Calculated properties

Calculations on atomic Cl adsorbed on Ni/Si-terminated NiSi(111) precovered with 2.6 PF3 per nm² (1.16 nm² cell) with rev-vdW-DF2 yield a nearest surface Si distance from adsorbate Cl of 2.12 Å.
With rev-vdW-DF2, we obtain for MoCl5 on Si-terminated tetragonal MoSi2(112) with 6.5 preadsorbed Cl atoms per nm² (cell cross-section 1.24 nm^2) (remark: the surface itself rearranges; the layer rearranges into a higher form than its reference, and a lower one may exist; an adsorbed state may be short-lived; may include a further rebuilding of the surface) a nearest surface Si distance from adsorbate Cl of 2.19 Å and a length of the longest Mo-Cl bond within the adsorbed species of 2.65 Å.